Simulation summary

Within PBE+D2, Ge2CSi3N8 [Pm] (remark: doubtful: it includes the strain energy of another functional's geometry) is found to have a formation enthalpy of -0.46 eV per atom.
Within PET-OMat-S (machine-learned potential), 1T-Nb2CS2 [P-3m1] (remark: doubtful: it includes the strain energy of another functional's geometry) is found to have a formation enthalpy of -0.85 eV per atom.
SnSi3CGe3 [Cm] was studied in vdW-DF (remark: doubtful: it includes the strain energy of another functional's geometry), where its formation enthalpy equals 0.25 eV per atom.
Within DFT-PBEsol, CoTiZrSi2 [I-4m2] is found to have a formation enthalpy of -0.66 eV per atom.
ordered Ga0.5Al0.5 [Pm] was studied in DFT-r2SCAN, where its formation enthalpy equals 0.09 eV per atom.
Pt3IrGe2Si2 [Pm] was studied in DFT-r2SCAN (remark: doubtful: it includes the strain energy of another functional's geometry), where its formation enthalpy equals -0.60 eV per atom.
Within DFT-PBEsol, ordered MgGeCSe0.5S0.5 [Fmm2] is found to have a formation enthalpy of 0.02 eV per atom.
Hf2CN [P-3m1] was studied in PET-OMAD-S (machine-learned potential), where its formation enthalpy equals -1.35 eV per atom.
ordered In0.125Ga0.375Al0.5 [Pm] was studied in PET-OMat-S (machine-learned potential), where its formation enthalpy equals 0.09 eV per atom.
GeSb2Te4 [R3m] was studied in DFT-r2SCAN (remark: doubtful: it includes the strain energy of another functional's geometry), where its formation enthalpy equals -0.09 eV per atom. Experimentally, GeSb2Te4 (phase not stated) has a formation enthalpy of -92 kJ/mol.
Within optB88-vdW, a sheet of PdTa2Se5 [Cmcm] (1 layer) (remark: doubtful: it includes the strain energy of another functional's geometry) is found to have a formation enthalpy of -0.61 eV per atom.
Within PBE+D3(BJ), ordered NbS1.25Te0.75 [Cm] is found to have a formation enthalpy of -0.91 eV per atom.